DFT results

- MnCoGe (manganese cobalt germanide) in P63/mmc: PET-OMat-S (machine-learned potential) energy of formation -0.21 eV per atom
- Fe-Co-Pd-Ni compound Fe4CoPd2Ni in R3m: DFT-r2SCAN (remark: doubtful: it includes the strain energy of another functional's geometry) energy of formation 0.05 eV per atom
- TiTaSi4 (titanium tantalum silicide) in Amm2, +1.5% (001) biaxial strain: MACE-MPA-0 (machine-learned potential) volume 14.8 Å³ per atom
- MgSiN2 in R-3m: RPBE (remark: doubtful: it includes the strain energy of another functional's geometry) energy relative to the Pna21 structure 309.7 meV/atom